{"compound": "clean Si-terminated Ge(001)-(2×1)", "system": "reaction Si2H6(g) → SiH3* + SiH3* (dissociative adsorption; the two halves go to the two atoms of one dimer) at whichever two nearby dimer atoms give the lowest path (bare Si and bare Si), 2.56 nm² surface cell", "method": "r2SCAN+rVV10", "remark": "not checked against measurements", "adsorption energy before reaction (negative if bound) [eV]": -0.60, "reaction energy (from the separated reactants to the product) [eV]": -2.60}
{"compound": "a-SiO2 surface, F surface density 4.1 nm⁻²", "system": "ligand transfer F* + HCl → Cl* + HF, which hands Cl to a top Si atom (originally bonded to 3 O and 1 F), 1.45 nm² surface cell", "method": "ωB97M-V//r2SCAN+rVV10", "remark": "not checked against measurements; one patch of a glass that a learned potential made", "adsorption energy before reaction (negative if bound) [eV]": -0.28, "reaction energy (from the separated reactants to the separated products) [eV]": 0.54, "reaction energy (from the separated reactants to the adsorbed products, before desorption) [eV]": 0.24, "desorption energy of the gaseous product [eV]": 0.30}
{"compound": "Si(100)(2×1) with two H atoms per dimer (one on each Si)", "system": "etch step (*Si)2(*SiH)Si(NH2) + HF(g) → (*Si)2SiF(NH2) + *SiH2 (HF breaking the Si-Si dimer bond), 1.18 nm² surface cell", "method": "HSE06-D3(BJ)//r2SCAN+rVV10 with a ωB97M-V cluster correction", "remark": "not checked against measurements", "adsorption energy before reaction (negative if bound) [eV]": -0.49, "reaction energy (from the separated reactants to the product) [eV]": -1.61}
{"compound": "Cl-covered Ge(111)", "system": "reaction PH3(g) + Cl* → PH2* + HCl(g) (exchange with a surface group; the two bonds swap partners) at a surface Ge atom, 1.25 nm² cell", "method": "HSE06-D3(BJ)//r2SCAN+rVV10", "remark": "not checked against measurements", "adsorption energy before reaction (negative if bound) [eV]": -0.16, "reaction energy (from the separated reactants to the separated products) [eV]": 0.01, "reaction energy (from the separated reactants to the adsorbed products, before desorption) [eV]": -0.20, "desorption energy of the gaseous product [eV]": 0.20}